Calculated properties

Compound & Symmetry & Case & Method & Remark & Calculated VBM–CBM gap [eV] & experiment \\
\hline
trigonal As1 Ge2 Sb1 Te5 & P3m1 & (0001) plane strained biaxially by +1%, remaining dimensions unchanged & rev-vdW-DF2 & - & 0.21 & - \\
Al3B5Sb8 & Pm & - & LDA & - & 0.00 & - \\
GaAlN2 & P3m1 & P3m1 order with 50% unlike pairs & PBE & - & 2.70 & - \\
stannite Cu2CdGeSe4 & I-42m & - & PBEsol0 & - & 1.12 & band gap = 1.29 eV (α, stannite type) \\
tetragonal Li2 O6 P1 Ta1 & P4/m & under 8 GPa pressure & PBE & - & 1.98 & - \\
tetragonal Fe1 Li2 Te2 & P$\bar{4}$m2 & (001) biaxial strain, ε = +1% & PBEsol & not the ground state & 0.00 & - \\
Heusler Co$_{2}$FeIn & - & - & PBE & - & 0.00 & - \\
cubic Co3 In1 N1 & Pm$\bar{3}$m & under uniaxial strain of +2% in the [111] direction & PBE & - & 0.00 & - \\
monoclinic Hf1 Pt1 Se4 & P2/m & - & PBE & doubtful: the gap is so narrow that the bands may be crossed or inverted & 0.10 & - \\
Cd1 Te1 & - & - & PBE & - & 0.61 & band gap = 1.4 eV (298 K, direct) \\
hexagonal Al1 Ga1 In2 S6 & P$\bar{6}$m2 & under 4 GPa pressure & PBE & - & 0.66 & - \\
monoclinic Cl2 Mn1 & C2/m & - & rev-vdW-DF2 & - & 1.69 & - \\
rhombohedral Cd1 Hf1 O3 & R3c & cell parameters taken from ZnHfO$_{3}$ & HSE06@PBE & - & 4.61 & - \\
tetragonal Pb3 S1 Te2 & I4/mmm & (001) biaxial strain, ε = -0.8% & r2SCAN & - & 0.51 & - \\
high-temperature clinoenstatite (MgSiO3) & C2/c & - & PBE+D3 & - & 4.44 & MgSiO3 (enstatite, Pbca): band gap = 8.8 eV (300 K, normal-incidence specular reflectance) \\
monoclinic Ge3 N8 Si3 & Cc & (010) biaxial strain, ε = +3% & HSE06@PBE & - & 4.23 & - \\
trigonal Se & - & (10$\bar{1}$0) biaxial strain, ε = -2.4% & PBE+D3 & - & 0.68 & unstrained Se (trigonal, P3121): band gap = 1.87 eV \\
RbSnClI2 & P4/mmm & at 4 GPa & PBEsol & - & 0.00 & - \\
ZrPtS2Se2 & P3m1 & - & PBEsol & doubtful: so small a gap may close between the k-points & 0.02 & - \\
Y3Ni6Si2 & Im-3m & -1.2% uniaxial strain along [111] & PBEsol & - & 0.00 & - \\
rhombohedral O3 Ru1 Ti1 & R3c & uniaxial [0001] strain of +2%, laterally clamped & r2SCAN & - & 0.54 & - \\
hexagonal O3 Sr1 Ti1 & P6$_{3}$/mmc & under uniaxial strain of +2% in the [1$\bar{1}$00] direction & HSE06 & - & 3.33 & O3 Sr1 Ti1 (perovskite): band gap = 3.2 eV (n-type anode, band-gap light photon energy) \\
tetragonal Hg1 I4 Mg1 & P$\bar{4}$m2 & (001) biaxial strain, ε = +0.75% & GW (G0W0@LDA) & - & 2.89 & - \\
orthorhombic O4 Si1 Sn1 & Pmn2$_{1}$ & (100) biaxial strain, ε = +1.5% & LDA & - & 1.76 & - \\
monoclinic As2 Fe1 Pd1 Se2 & P2$_{1}$ & under 10 GPa pressure & RPBE & - & 0.38 & - \\
rhombohedral Co2 Ir1 Rh1 & R$\bar{3}$m & +2.25% shear deformation between [0001] and [1$\bar{1}$00] & vdW-DF2 & - & 0.00 & - \\
tetragonal Se3 W1 & P4/ncc & - & r2SCAN & doubtful & 0.69 & - \\
orthorhombic Al1 As3 Ga5 P3 & Pmm2 & uniaxial [001] strain of +2%, laterally clamped & revPBE & - & 1.27 & - \\
orthorhombic Al1 As1 In1 P1 & Pmm2 & - & HSE06@PBE & - & 1.79 & - \\
Re2 Se3 Te1 & - & two-dimensional crystal & PBEsol & - & 0.00 & - \\
tetragonal Hg1 P1 Sb1 Zn2 & P4mm & cell parameters taken from HgZn$_{2}$PAs & PBE+D3(BJ) & - & 0.00 & - \\
PbSrHf2O6 & P4/mmm & on the lattice of BaSrHf2O6 & HSE06@PBE & - & 4.52 & - \\